DFT results

An N atom (bonded to 2 C and Zr; accepting an H bond from O; one of 3 alike) of intact adsorbed Zr(NMe2)4 on hydroxylated α-Al$_{2}$O$_{3}$ (0001) facet with bridge-bonded OH at a surface concentration of 15.3/nm² (coverage 0.73 × 10¹⁴ cm⁻²) was studied in r2SCAN on r2SCAN+rVV10 geometries, where its Bader charge of N (ground state) equals -1.28 e, its Bader charge of N (with the core hole, counting its charge) equals -1.21 e, its adsorbate's gain of Bader electrons with the core hole (which overstates the charge transfer) equals 0.11 and its range of the initial-state N 1s shifts over the like atoms (highest less lowest) equals 0.29 eV.
Within rev-vdW-DF2, CH$_{3}$NH$_{2}$* → CH$_{3}$* + NH$_{2}$* on Al-terminated θ-CuAl$_{2}$(001) (remark: this method missed its lab check) is found to have an activation barrier from the adsorbed reactant of 1.96 eV and an energy of the transition state relative to the gas-phase reactant of 0.84 eV.
The reaction SrH* + F* → Sr vacancy + SrHF(g) at a top Sr atom (originally bonded to 7 F) on (111) surface of SrF$_{2}$ (1.29 nm² surface cell) was studied in rev-vdW-DF2//r2SCAN+rVV10 (remark: not checked against measurements), where its desorption energy of the etch product equals 5.99 eV.
CH$_{2}$NH dissociation into CH$_{2}$ and NH on the Si-terminated (011) surface of MnP-type RhSi (lattice axes b < a < c) was studied in r2SCAN+rVV10//rev-vdW-DF2 (remark: not checked against measurements), where its reaction energy (each species adsorbed separately) equals 0.64 eV.
Within r2SCAN+rVV10, the reaction Hf(NMe2)4 → Hf(NMe2)3* + NMe2* (Hf(NMe2)4 = tetrakis(dimethylamido)hafnium) on amorphous InGaZnO4 with 6.9 OH per nm² (1.16 nm² cell) (remark: not checked against measurements; one patch of a glass that a learned potential made; the slab has a lower form) is found to have a reaction energy (from the separated reactants to the adsorbed products) of -1.89 eV.
Within r²SCAN, an O atom (bonded to 2 In and 2 Zn; 2.92 Å from the defect) at an O vacancy (charge +2; the missing O was bonded to 2 Ga and 1 Zn; nearest metals Zn at 2.2 Å, Ga at 2.3 Å, Ga at 2.6 Å, Zn at 3.3 Å and Zn at 3.5 Å) in amorphous oxide with a metal composition of In:Ga:Zn = 1:2:1 (remark: not checked against measurements; a learned potential made the glass; without the cell's charged background, about 0.2 eV higher per unit of positive charge; with the core hole its sign may differ) is found to have an initial-state O 1s binding-energy shift (relative to its element's mean in the defect-free film) of 0.51 eV and an initial-state O 1s binding-energy shift (relative to the same atom without the defect) of 0.62 eV.
Y$_{Si}$ in Si (q = -1, Y displaced from the lattice site after relaxation) was studied in r²SCAN (remark: rough, as an atom is too loosely held to be harmonic), where its stretching force constant between Y and Si (the 3 nearest Si among the neighbors of Y and of its starting site) equals 5.8 eV/Å² and its stretching force constant between Y and Si (the 4th nearest Si among the neighbors of Y and of its starting site) equals 4.6 eV/Å².
Hf in place of Al at the 180° domain wall on (10-10) in wurtzite AlN (the zigzag inversion boundary IDB*, charge +1, one defect per 185 Å² of wall) was studied in r2SCAN+rVV10, where its shortest bond of Hf (at its best place at the wall) equals 2.00 Å, its Bader charge of Hf (at its best place at the wall) equals 2.34 e, its shortest bond of Hf (in its preferred domain) equals 2.02 Å and its Bader charge of Hf (in its preferred domain) equals 2.33 e.
Interstitial In (In$_{i}$) diffusion in monoclinic ZrO$_{2}$ (space group No. 14) (path: the lowest for long-range travel within one plane, charge +3) was studied in HSE (remark: a rival form or path lies close; not checked against measurements), where its migration volume (positive if pressure raises the barrier) equals 10.2 Å³, its slope of the migration barrier with tensile biaxial strain in the (001) plane equals -59 meV/% and its slope of the migration barrier with tensile strain under uniaxial stress along [100] equals -52 meV/%.
Within B2GP-PLYP-D3(BJ)//ωB97X-D3(BJ), the gas-phase ion-pair formation e⁻ + Ga(iPr)3 → Ga(iPr)2⁺ + iPr⁻ + e⁻ (remark: not checked against measurements) is found to have a thermochemical threshold energy at 0 K of 8.71 eV.
Within r²SCAN, a free-standing (110) nanofilm (thickness 0.67 nm) of Mo (space group No. 229) (3 monolayers) (remark: this method missed its lab check on elements' work functions) is found to have a work function of 4.74 eV.
An In atom (bonded to 6 O at 2.11 to 2.27 Å) in amorphous oxide with a metal composition of In:Ga:Zn = 1:1:4 (defect-free quenched configuration #4) was studied in r2SCAN with semicore states (remark: such values missed their lab check, which had only other elements; a learned potential made the glass), where its quadrupole coupling C_Q of ¹¹⁵In equals 121 MHz.
A Zn atom (neighbours O at 1.92, 1.92 and 2.04 Å; nearest metal Zn at 2.69 Å; 1.98 Å from the defect) at an O vacancy (charge +1; the missing O was bonded to 1 In and 3 Zn; nearest metals Zn at 2.0 Å, In at 2.0 Å, Zn at 2.3 Å, Zn at 2.4 Å and Zn at 3.6 Å) in amorphous indium-zinc oxide (1:5 In:Zn) was studied in HSE06 on r2SCAN geometries (remark: not checked against measurements; a learned potential made the glass; the isotropic part lacks core polarization; this form is never the stable one in HSE06), where its isotropic ⁶⁷Zn hyperfine coupling equals 87.0 MHz, its principal ⁶⁷Zn hyperfine value (smallest in size) equals 78.0 MHz, its principal ⁶⁷Zn hyperfine value (middle in size) equals 82.0 MHz and its principal ⁶⁷Zn hyperfine value (largest in size) equals 101 MHz.
A Si atom (bonded to 4 O at 1.59 to 1.61 Å; 6.1 Å into the amorphous SiO2 from the interface) in a stack of SiO$_{2}$/Si$_{0.75}$Ge$_{0.25}$(001) stack with the Si$_{0.75}$Ge$_{0.25}$ coherently strained to silicon was studied in HSE (remark: one small model of the interface; the alloy is an ordered stand-in), where its intrinsic-atomic-orbital (IAO) charge of Si (ground state) equals 1.86 e.
polar orthorhombic Hf$_{0.5}$Zr$_{0.5}$O$_{2}$ (space group 29) with a cation-site Ce fraction of 12.5% ((111) growth plane, +2% biaxial strain, disorder represented by a single quasi-random Hf$_{14}$Zr$_{14}$Ce$_{4}$O$_{64}$ supercell) was studied in r2SCAN+rVV10, where its mean Bader charge of Ce equals 2.41 e, its mean Bader charge of Hf equals 2.74 e, its mean Bader charge of Zr equals 2.69 e and its mean Bader charge of O equals -1.34 e.
The reaction Zr(THF)* + THF(g) → Zr(THF)2* at a top Zr atom (originally bonded to 6 F) on β-ZrF$_{4}$(100) slab (1.54 nm² surface cell) was studied in rev-vdW-DF2//r2SCAN+rVV10 (remark: not checked against measurements), where its reaction energy of the ligand's uptake equals -0.79 eV.
Within r²SCAN, the asymmetric 43.2° grain boundary (5 -8 4)/(-10 -2 1) (Σ35) in L12 Zr3Al (remark: not checked against measurements) is found to have a grain boundary energy of 1.01 J/m².
Within r2SCAN+rVV10//rev-vdW-DF2, the splitting of SiH$_{2}$N(CH$_{3}$)$_{2}$* into N(CH$_{3}$)$_{2}$* and SiH$_{2}$* on the scandium/silicon-terminated (010) face of ScSi (c the shortest axis, b the longest) (remark: not checked against measurements; the program warned about an electronic state) is found to have a reaction energy (each species adsorbed separately) of -0.17 eV.
Within r²SCAN, Mg and Ti co-doped wurtzite GaN (16.7% and 16.7% of cation sites, respectively) ((0001)-oriented film at 0% biaxial strain, single Ga$_{32}$Mg$_{8}$Ti$_{8}$N$_{48}$ special quasirandom structure, monodomain) (remark: not checked against measurements) is found to have an elastic constant C11 of 302 GPa, an elastic constant C12 of 129 GPa, an elastic constant C13 of 107 GPa, an elastic constant C33 of 290 GPa and an elastic constant C44 of 82 GPa.
Within PW6B95-D3(BJ)//ωB97X-D3(BJ), the gas-phase addition Nb((CH3)3CN)(N(CH3)2)3 + SiH4 → Nb((CH3)3CNH)(N(CH3)2)3(SiH3) (remark: not checked against measurements) is found to have an activation enthalpy at 298 K (from separated reactants, singlet path) of 121.4 kJ/mol.
Within GGA-PBEsol, polar orthorhombic (Pca21) HfO2 with Ca on 3.12% of the cation sites and compensating vacancies on 1.56% of the O sites ((001) film at +2% biaxial strain, one quasi-random Hf31CaO63 cell, uniform polarization reversal through the tetragonal structure) (remark: not checked against measurements; the tetragonal structure is no minimum here, so the path may pass by others) is found to have an energy of the reversed state relative to the start, with the dopants left in place of 11.3 meV per formula unit and a spontaneous polarization (half the charge switched along c) of 43.2 μC/cm².
Within r2SCAN-D4//ωB97X-D3(BJ), the gas-phase dissociative electron attachment e⁻ + iBu → CH3CH(CH)CH3 + H⁻ (parent molecule: isobutyl radical) (remark: not checked against measurements) is found to have a thermochemical threshold energy at 0 K of 3.79 eV.
Within ωB97X-D3(BJ), the exchange reaction MoF$_{5}$(g) + SiH$_{2}$Cl$_{2}$(g) → MoClF$_{4}$(g) + SiH$_{2}$ClF(g) is found to have an activation entropy at 298 K and 1 bar (from separated reactants, doublet path) of -182.9 J/(mol K) and a zero-point contribution to the activation enthalpy (from separated reactants, doublet path) of 5.2 kJ/mol.
Within DLPNO-CCSD(T)/CBS//B3LYP-D4 plus ωB97M-V/SMD solvation, the aqueous cleavage of the Si-Si bond of SiH2(OH)-SiH2PH2 (a cluster model of phosphorus-doped silicon) by OH⁻ (3 further explicit waters, etchant at 1 mol/L, associative path) (remark: this method missed its lab check) is found to have a Gibbs energy of the reactant complex relative to the separated reactants (25 °C) of -16.8 kJ/mol, a Gibbs energy of the first transition state relative to the separated reactants (Si-O forms and 2 H transfers, 25 °C) of 43.8 kJ/mol, a Gibbs energy of the first intermediate relative to the separated reactants (adduct, 25 °C) of 18.3 kJ/mol, a Gibbs energy of the second intermediate relative to the separated reactants (with the bond broken and a new group on the center, 25 °C) of -9.3 kJ/mol, a Gibbs energy of the third transition state relative to the separated reactants (H transfer, 25 °C) of 1.3 kJ/mol and a Gibbs energy of the product complex relative to the separated reactants (25 °C) of -101.8 kJ/mol.
An inhibitor layer of ethanethiol (bound by EtSH → C2H5S* + ½ H2) on clean Cu(111) (1.48 nm² supercell) was studied in optB88-vdW//r2SCAN+rVV10 (remark: r2SCAN+rVV10 missed its lab check on layers' densities and losses), where its reaction energy per added molecule (from 4 to 4.7 per nm²) equals -1.18 eV, its reaction energy per added molecule (from 4.7 to 5.4 per nm²) equals -0.97 eV, its reaction energy per added molecule (from 5.4 to 6.1 per nm²) equals -1.28 eV and its reaction energy per added molecule (from 6.1 to 6.7 per nm²) equals 0.64 eV.
the gas-phase dissociative ionization e⁻ + BCl2(OMe) → BCl2⁺ + OCH3 + 2 e⁻ was studied in r2SCAN-D4//ωB97X-D3(BJ) (remark: not checked against measurements), where its thermochemical threshold energy at 0 K equals 12.92 eV.
An O atom (bonded to 1 Ga and 3 Zn at 1.94 to 2.11 Å) in amorphous oxide with a metal composition of In:Ga:Zn = 4:2:3 (defect-free quenched configuration #4) was studied in LAK on r2SCAN geometries (remark: such values missed their lab check; a learned potential made the glass), where its quadrupole coupling C_Q of ¹⁷O equals 2.83 MHz.
The reaction H2S → SH* + H* (dissociative adsorption) on fully dehydroxylated α-quartz SiO$_{2}$(0001) surface terminated by siloxane bridges (1.44 nm² supercell) was studied in r2SCAN+rVV10, where its zero-point correction to the adsorption energy before reaction equals 0.03 eV.
the gas-phase MoO$_{2}$F$_{2}$···Al(C$_{2}$H$_{5}$)$_{3}$ adduct formed prior to ligand exchange to MoO$_{2}$(C$_{2}$H$_{5}$)F and Al(C$_{2}$H$_{5}$)$_{2}$F (singlet state) was studied in ωB97M-V//ωB97X-D3(BJ) (remark: not checked against measurements), where its enthalpy at 298 K relative to the separated reactants equals -55.2 kJ/mol.
Mo substituting for Al at the Σ3 (111)[1$\bar{1}$0] symmetric tilt grain boundary in RuAl with the CsCl structure (areal solute density 1/0.62 nm⁻²) was studied in r²SCAN (remark: not checked against measurements), where its segregation energy from a substitutional site in bulk RuAl (negative if bound) (most stable site) equals 0.51 eV.
the hydroxylated bixbyite In$_{2}$O$_{3}$(111) surface bearing 3.4 bridging OH/nm², after 1.1 OH/nm² were substituted by F (1.78 nm² surface cell) was studied in RPBE//r2SCAN+rVV10, where its shift of the vacuum level from the unmodified surface (against the potential deep in the slab) equals 0.49 eV.
Within scalar-relativistic r2SCAN, a system of two uncharged Na atoms in free space (lowest potential curve found, separated-atom asymptote set to zero) (remark: not checked against measurements) is found to have an interaction energy (0.35 Å apart) of 846.9 eV, an interaction energy (0.4 Å apart) of 598.6 eV, an interaction energy (0.45 Å apart) of 436.0 eV, an interaction energy (0.5 Å apart) of 327.3 eV, an interaction energy (0.6 Å apart) of 202.7 eV and an interaction energy (0.7 Å apart) of 141.0 eV.